Simulation summary

| crystal | space group | case | method | result |
|---|---|---|---|---|
| TiAgAl2 intermetallic | #123 | - | r²SCAN | resistivity ρ at 300 K 26.9 μΩ cm |
| C3Si2Ti | #119 | (001) plane strained biaxially by +1% | PBE | theoretical band gap 0.86 eV |
| MgZn2O3 | I4/mmm | -2.25% uniaxial strain along [001], other dimensions held | PBEsol | average nearest-neighbor distance 2.070 Å; shortest O nearest-neighbour distance 2.062 Å; largest O–ligand distance in the first coordination shell 2.128 Å |
| TaPt2Al intermetallic | #123 | - | r²SCAN | formation energy -0.84 eV atom⁻¹ |